DFT results

r2SCAN+D3(BJ)-ATM predicts that the (112̄0) face of Cu₃Ag [R3̄m, rhombohedral] (5.3 Å thick layer) (remark: doubtful: it includes the strain energy of another functional's geometry) has a surface energy of 1.6 J/m².

DFT (PBEsol) gives the (101) face of CrNb₄Si₃ [I4/mcm, tetragonal] (10.9 Å thick layer) a surface energy of 2.6 J/m².

rigid-ion Morse (force field) predicts that the (001) face of CaGeO₃ perovskite [Pnma, orthorhombic] (10.5 Å thick layer) (remark: doubtful) has a surface energy of 1.9 J/m².

r2SCAN+SOC predicts that the (112̄0) face of AuSr₂N [R3̄m, rhombohedral] (3.8 Å thick layer) (remark: doubtful: it includes the strain energy of another functional's geometry) has a surface energy of 0.6 J/m².